Simulation summary

Within PBEsol, CdNbPt$_{2}$ (No. 123) is found to have an electronic density of states near the Fermi level (within about 0.2 eV) of 0.407 states/eV per atom.
Pb$_{5}$SnS$_{5}$Se (No. 156) ((0001)-plane biaxial strain: +3.6%, cell clamped out of plane) was studied in PBEsol (remark: doubtful: a control may not isolate what it is meant to, or may not be quite as described), where its computed band gap equals 0.21 eV.